We ran r2SCAN meta-GGA on the (110) facet of Co₅Ge₃ (Cmmm) (terminated by a half-occupied layer of CoGe, with Co beneath) and found that its surface energy is 1.40 J/m².

When B_{S} in CaB₄S₇ (Pmn2₁) (site 4b at 0.24 0.84 0.51, in the growth that favours it most) is calculated with r2SCAN with HSE06 band edges (remark: further charges may be stable), the formation energy with Fermi level at valence band top (charge +1) is 1.76 eV, the formation energy with Fermi level at valence band top (charge 0) is 3.10 eV, the formation energy with Fermi level at valence band top (charge -1) is 4.05 eV, the formation energy with Fermi level at valence band top (charge -2) is 7.06 eV and the formation energy with Fermi level at valence band top (charge -3) is 10.79 eV.

When a neutral O vacancy in KAlH4P4O14 (P-1) (site 2i at 0.31 0.78 0.34, O-rich) is calculated with r2SCAN+rVV10, the formation energy is 3.63 eV.

We ran r2SCAN meta-GGA on the As_{Si}–Ga_{Si} complex in α-quartz SiO₂ and found that its transition level above valence band (+1/0) is -0.04 eV and its transition level above valence band (0/-2) is 4.56 eV.

When the (051) facet of Cu₂SiO₃ (Imm2) (terminated by a half-occupied layer of O, with Cu beneath, from the bulk band edges) is calculated with HSE06 hybrid DFT, the ionization potential is 6.82 eV.

When neutral v_{Y} in Gd₃YO₆ (R3̄) (site 3a at 0 0 0, Y-rich) is calculated with r2SCAN meta-GGA, the formation energy is 13.57 eV.

We ran r2SCAN with HSE06 band edges on F_{S} in La₃BeAlS₇ (P6₃) (site 6c at 0.11 0.59 0.28) (remark: further charges may be stable) and found that its unpaired electrons (charge +1) is 0.00 and its unpaired electrons (charge 0) is 1.

When the (100) facet of double perovskite Ba₂ZnMoO₆ (ZnMoO₄-terminated, with O beneath, from the bulk band edges) is calculated with HSE06 hybrid DFT, the electron affinity is 4.13 eV.

We ran r2SCAN with HSE06 band edges on v_{Cu} in NaCuZrS₃ (Cmcm) (in the growth that favours it most) and found that its formation energy with Fermi level at valence band top (charge +1) is 1.17 eV, its formation energy with Fermi level at valence band top (charge 0) is 1.05 eV and its formation energy with Fermi level at valence band top (charge -1) is 1.06 eV.

We ran r2SCAN with HSE06 band edges on Si_{As} in SrZn₂(AsO₄)₂ (P2₁/c) (site 4e at 0.06 0.08 0.75) (remark: further charges may be stable) and found that its unpaired electrons (charge 0) is 1 and its unpaired electrons (charge -1) is 0.00.

We ran r2SCAN meta-GGA on the (001) surface of CaPtP (Pmc21) (ending in half a plane of Ca over Pt) and found that its work function is 3.58 eV.

When O vacancy in ilmenite-type MgSnO3 (R-3) is calculated with r2SCAN with HSE06 band edges (remark: further charges may be stable), the transition level above valence band (+2/+1) is 2.44 eV, the transition level below conduction band (+2/+1) is 2.07 eV, the transition level above valence band (+1/0) is 2.79 eV and the transition level below conduction band (+1/0) is 1.73 eV.